Simulation summary

We ran r²SCAN on Mo3 Sc2 Si4 [Pnma] and found that its formation energy from the elements is -0.7 eV per atom. When Si1 Ti3 [P42/n] is calculated with r²SCAN, the highest magnetic moment on any atom is 0.60 μ_B, the saturation magnetization is 0.00 T, the Fermi-level spin polarization magnitude is 0.00 % and the energy change from FM to the most stable non-FM ordering is -19 meV per magnetic atom. When the C2 Sb2 Zr3 (0001) surface [P-3m1] is calculated with r²SCAN, the work function φ is 4.9 eV. When the As1 La3 Se3 (11-20) surface [R3c] is calculated with r²SCAN, the γ_surf is 0.8 J/m². When KTlCS3 [Cc] is calculated with r2SCAN+rVV10, the incompressibility is 17 GPa. We ran r²SCAN on Ge3 Nd2 Ni1 [Imm2] and found that its formation energy from the elements is -0.8 eV per atom. When the F1 Mg1 O5 Sr2 Ta1 (110) surface [Cm] is calculated with r²SCAN, the γ_surf is 1.2 J/m². We ran r²SCAN on HeSc7As7 [R3] (no spin) and found that its formation energy from the elements is -1.3 eV per atom. We ran r2SCAN+rVV10 on P4O6S [P21/c] and found that its magnetic moment is 0.0 μB/atom. When Ga1 H3 Rb1 [P21/c] is calculated with r²SCAN, the magnetic moment is 0.0 μB/atom. We ran r2SCAN+rVV10 on hexagonal LaBr3 and found that its magnetic moment is 0.0 μB/atom. When the (2-1-12) surface of U4Zr5C9 [P-31m] is calculated with r²SCAN, the work function φ is 3.0 eV. We ran r2SCAN+rVV10 on Ta3MoS8 [Pm] (remark: the magnetic order is undecided) and found that its highest magnetic moment on any atom is 0.23 μ_B, its saturation magnetization is 0.04 T, its Fermi-level spin polarization magnitude is 25 % and its energy change from FM to the most stable non-FM ordering is 0.0 meV per magnetic atom. When the O12 Sc5 Tl3 (40-41) surface [R3] is calculated with r²SCAN, the γ_surf is 0.9 J/m². When Ca1 Fe2 Ni3 [P6/mmm] is calculated with GGA-PBEsol, the shear modulus of elasticity is 71 GPa and the Young's modulus of elasticity is 182 GPa. We ran r²SCAN on Be1 Na2 Se4 Si1 [C2] and found that its formation energy from the elements is -1.0 eV per atom.